Computed values

At the DFT-r2SCAN level, an O atom (bonded to 1 In and 2 Ga; 3.60 Å from the defect) at an O vacancy holding two H (charge 0; as two H on metals; the missing O was bonded to 1 In, 1 Ga and 1 Zn; nearest metals Zn at 2.1 Å, In at 2.1 Å, Zn at 2.7 Å, Ga at 3.0 Å and Ga at 3.1 Å) in amorphous InGaZnO4 (cooled at 3 K/ps) (remark: such values missed their lab check; a learned potential made the glass) shows a ¹⁷O quadrupole coupling constant (C_Q) of 5.60 MHz and a quadrupole asymmetry parameter η of 0.49.